Computed values

r²SCAN+rVV10 predicts that one Li atom on defect-free freestanding single-layer 1T-ZrS₂ (where it lands) (remark: the spin state depends on the k-mesh) has a Hirshfeld moment of Li of 0.00 μB and a net spin moment of 1 μB.
r²SCAN+rVV10 predicts that one Li atom on suspended single-layer 1T-HfSe₂ with a closest-spaced pair of V_Se, one per face (at the transition state for passing through) (remark: the spin state depends on the k-mesh) has a Hirshfeld moment of Li of 0.03 μB and a net spin moment of 1 μB.
r²SCAN+rVV10 gives one Li atom on free-standing monolayer 1H-MoS2 with O in place of one S of the upper face (where it lands from below) (remark: the spin state depends on the k-mesh) a Hirshfeld moment of Li of 0.00 μB and a net spin moment of 1 μB.